First-principles data

[MACE-MPA-0 (machine-learned potential)] Cd₂MgTe₄Zn in Cm, #8: vt (polycrystal) = 1.664 km s⁻¹, Debye temperature from elastic wave velocities = 170.6 K
[HSE06] Au₅Cu₄Ge in P4/mmm, #123, (101) surface, d_slab = 9.2 Å: theoretical band-gap energy = 0.0 eV
[r²SCAN] IrRuY₄ in C2/c, #15, neutral yttrium vacancy (VY) (4-fold site), 24 atoms per supercell: electronic DOS in a window of about ±0.4 eV centered on the Fermi energy = 0.688 states/eV per atom
[HLE16] Cu₂In₂MgS₅ in Cm, #8, (010) surface, d_slab = 3.9 Å: ionization energy = 6.7 eV
[PBEsol] SrMg5P4 in P-3m1: formation enthalpy = -0.8 eV per atom
[r²SCAN] Mo₃W in Fm3̄m, #225, iron substitutional on molybdenum (FeMo) (next to 4 Mo and 4 W), doped with 16.7% iron (remark: doubtful: the moment doesn't fit the electron count, so bands are partly filled on this k-mesh): theoretical occupied-unoccupied gap = 0.000 eV
[HSEsol] AlB₂CoMn in Amm2, #38, (010) surface, d_slab = 8.7 Å: vacuum work function = 5.0 eV
[PBEsol] Fe9Al2Ga in Immm: electronic DOS in a window of about ±0.4 eV centered on the Fermi energy = 1.023 states/eV per atom, spin polarization near the Fermi level = -20.72 %, VRH shear modulus G = 82.90 GPa, E_Hill = 217.7 GPa, Γ-point frequency of the computational cell's topmost phonon branch = 379.0 cm^-1, maximum spin magnetic moment on a single atom = 2.375 Bohr magnetons
[PBEsol] BiHf₆Pt in Pm3̄, #200, neutral bismuth vacancy (VBi), relative to the pure elements, supercell of 32 atoms: energy of formation = 3.5 eV
[HSE06] B₂BaO₇Sb₂ in R32, #155, hafnium substitutional on antimony (HfSb), substitution level 1/8 (remark: doubtful): theoretical widest band gap in the vicinity of the Fermi level = 3.173 eV, total spin magnetic moment of the cell = 0.500 Bohr magnetons, maximum spin magnetic moment on a single atom = 0.036 Bohr magnetons
[r²SCAN] DyTl in Pm-3m: electronic DOS in a window of about ±0.4 eV centered on the Fermi energy = 2.582 states/eV per atom, spin polarization near the Fermi level = -76.69 %, maximum spin magnetic moment on a single atom = 4.702 Bohr magnetons
[PBEsol] LaN₂OTa in Pbcm, #57 (remark: doubtful): hole conductivity effective mass (directional harmonic mean) = 3.584 m0
[HSE06] Au₈Ga₂Mg in C2/m, #12, (100) surface, d_slab = 14.2 Å (remark: doubtful: it includes the strain energy of another functional's geometry): surface formation energy = 0.8 J/m^2
[r2SCAN+rVV10] Al₃CuNiPdY₃ in P3, #143, neutral yttrium vacancy (VY), 27 atoms per supercell: electronic DOS in a window of about ±0.4 eV centered on the Fermi energy = 0.643 states/eV per atom
[vdW-DF3-opt2] Ge₃Hf₅N in P6₃/mcm, #193, neutral interstitial carbon atom (Cᵢ), 36 atoms per supercell: electronic DOS in a window of about ±0.4 eV centered on the Fermi energy = 0.386 states/eV per atom
[PBEsol] Pd₃Se₂Tl₂ in R3̄m, #166, tellurium substitutional on selenium (TeSe), substitution level 1/8: electronic DOS in a window of about ±0.4 eV centered on the Fermi energy = 0.493 states/eV per atom